Calculated properties

Compound & Symmetry & Case & Method & Remark & Result \\
\hline
CdS (cadmium sulfide) & P6$_{3}$mc, No. 186 & WZ, (0001)[1$\bar{1}$00] shear loading, other σ$_{ij}$ = 0 & r2SCAN & - & E$_{strain}$ at shear strain γ = 1.4% 0.2 meV atom⁻¹; E$_{strain}$ at shear strain γ = 3.5% 1.4 meV atom⁻¹; E$_{strain}$ at shear strain γ = 7% 5.7 meV atom⁻¹; E$_{strain}$ at shear strain γ = 10.5% 12.7 meV atom⁻¹; E$_{strain}$ at shear strain γ = 14% 22.2 meV atom⁻¹; E$_{strain}$ at shear strain γ = 17.5% 33.9 meV atom⁻¹ \\
HfS2 & P-3m1 & 1T polytype, in tension along [10-10], other stresses relaxed & r²SCAN+rVV10 & - & energy relative to the unstrained structure at 1% tensile strain 1.0 meV atom⁻¹; energy relative to the unstrained structure at 2.5% tensile strain 6.2 meV atom⁻¹; energy relative to the unstrained structure at 5% tensile strain 23.8 meV atom⁻¹; energy relative to the unstrained structure at 7.5% tensile strain 51.6 meV atom⁻¹; energy relative to the unstrained structure at 10% tensile strain 88.2 meV atom⁻¹; energy relative to the unstrained structure at 12.5% tensile strain 132.1 meV atom⁻¹ \\
Co (cobalt) & P6$_{3}$/mmc, No. 194 & one-dimensional strain normal to (0001), laterally clamped & PBEsol & - & energy relative to the unstrained structure at 1.2% tensile strain 2.2 meV atom⁻¹; energy relative to the unstrained structure at 3% tensile strain 12.7 meV atom⁻¹; energy relative to the unstrained structure at 6% tensile strain 46.6 meV atom⁻¹; energy relative to the unstrained structure at 9% tensile strain 96.4 meV atom⁻¹ \\
AlP (aluminum phosphide) & F$\bar{4}$3m, No. 216 & pure shear stress on the (111) plane in the [1$\bar{1}$0] direction & r2SCAN & - & E$_{strain}$ at shear strain γ = 21% 109.0 meV atom⁻¹; E$_{strain}$ at shear strain γ = 24.5% 144.6 meV atom⁻¹; E$_{strain}$ at shear strain γ = 28% 183.3 meV atom⁻¹; E$_{strain}$ at shear strain γ = 31.5% 224.2 meV atom⁻¹; E$_{strain}$ at shear strain γ = 35% 266.3 meV atom⁻¹; E$_{strain}$ at shear strain γ = 38.5% 307.6 meV atom⁻¹ \\
Ge$_{3}$N$_{4}$ (germanium nitride) & P6$_{3}$/m, No. 176 & β-Si$_{3}$N$_{4}$ type, [10$\bar{1}$0] tension, other stress components relaxed & r2SCAN & past the peak, where the crystal may have given way & energy relative to the unstrained structure at 23.1% tensile strain 419.3 meV atom⁻¹ \\
AlN (aluminum nitride) & P6$_{3}$mc, No. 186 & wurtzite-type, compressed along [2$\bar{1}$$\bar{1}$0] with transverse and shear stresses relaxed to zero & r2SCAN & past the first instability in r2SCAN & energy increase ΔE over the unstrained state at 14% compressive strain 301.1 meV atom⁻¹ \\
TiSi$_{2}$ (titanium disilicide) & Fddd, No. 70 & C54-type cell with c > a > b, one-dimensional strain along the normal to (010), lateral dimensions kept constant & r2SCAN & - & energy relative to the unstrained structure at 1.2% tensile strain 2.1 meV atom⁻¹; energy relative to the unstrained structure at 3% tensile strain 12.4 meV atom⁻¹; energy relative to the unstrained structure at 6% tensile strain 46.1 meV atom⁻¹; energy relative to the unstrained structure at 9% tensile strain 96.0 meV atom⁻¹; energy relative to the unstrained structure at 12% tensile strain 158.2 meV atom⁻¹; energy relative to the unstrained structure at 15% tensile strain 229.3 meV atom⁻¹ \\
TaAl$_{3}$ (tantalum trialuminide) & I4/mmm, No. 139 & D0₂₂ structure, equibiaxial tension in (001), normal direction relaxed & r2SCAN & - & stored elastic energy when biaxially strained by 0.8% 2.2 meV atom⁻¹; stored elastic energy when biaxially strained by 2% 13.0 meV atom⁻¹; stored elastic energy when biaxially strained by 4% 48.7 meV atom⁻¹; stored elastic energy when biaxially strained by 6% 103.1 meV atom⁻¹; stored elastic energy when biaxially strained by 8% 172.5 meV atom⁻¹; stored elastic energy when biaxially strained by 10% 253.4 meV atom⁻¹ \\